{"formula": "SrAuIn2Ge", "sg": "I4mm", "xc": "BEEF-vdW", "lowest optical phonon at the zone centre (negative if imaginary) [cm⁻¹]": 42.61}
{"formula": "TiNiCo₄", "sg": "F4̄3m, no. 216", "xc": "GGA-PBEsol", "lowest optical phonon at the zone centre (negative if imaginary) [cm⁻¹]": 59.29}
{"formula": "In₃AlP₂As₂", "sg": "R3m, no. 160", "xc": "r²SCAN", "lowest optical phonon at the zone centre (negative if imaginary) [cm⁻¹]": 40.76, "mean lattice thermal conductivity at 300 K [W/(m K)]": 22.59, "lattice thermal conductivity across the c axis at 300 K [W/(m K)]": 25.91, "mean lattice thermal conductivity at 300 K with a single isotope of each element [W/(m K)]": 22.65}
{"formula": "KNaLiVTe₄", "sg": "I4̄, no. 82", "xc": "r²SCAN", "lowest optical phonon at the zone centre (negative if imaginary) [cm⁻¹]": 33.91}
{"formula": "Ti3Cr2", "sg": "R-3m", "case": "on the lattice of Ti3Mo2", "xc": "SevenNet-0 (machine-learned potential)", "lowest optical phonon at the zone centre (negative if imaginary) [cm⁻¹]": 69.18}
{"formula": "La₄Se₃SCl₄", "sg": "Pm, no. 6", "case": "+2.4% biaxial strain in the (001) plane, other dimensions held", "xc": "r²SCAN", "lowest optical phonon at the zone centre (negative if imaginary) [cm⁻¹]": 42.83, "mean electronic relative permittivity": 5.982, "long-wavelength refractive index (mean over directions)": 2.446}
{"formula": "Nb₂TaMo", "sg": "C2/m, no. 12", "xc": "PET-MAD-S 1.6 (machine-learned potential)", "lowest optical phonon at the zone centre (negative if imaginary) [cm⁻¹]": 104.0}
{"formula": "Ta₂VCN₂", "sg": "Ama2, no. 40", "xc": "SevenNet-l3i5 (machine-learned potential)", "lowest optical phonon at the zone centre (negative if imaginary) [cm⁻¹]": 80.20}
{"formula": "Cd₂HgZnTe₄", "sg": "Cm, no. 8", "xc": "Stillinger-Weber (force field)", "lowest optical phonon at the zone centre (negative if imaginary) [cm⁻¹]": 46.98}
{"formula": "Zn₅Cu₄", "sg": "I4/mmm, no. 139", "xc": "r²SCAN", "lowest optical phonon at the zone centre (negative if imaginary) [cm⁻¹]": 90.70}
{"formula": "ZrGeSiN₄", "sg": "Imma, no. 74", "xc": "PET-OMat-S (machine-learned potential)", "lowest optical phonon at the zone centre (negative if imaginary) [cm⁻¹]": -85.31}
{"formula": "TiTa2Nb3", "sg": "P4/mmm", "case": "-3% uniaxial strain along [110]", "xc": "CHGNet 0.3.0 (machine-learned potential)", "lowest optical phonon at the zone centre (negative if imaginary) [cm⁻¹]": 29.68}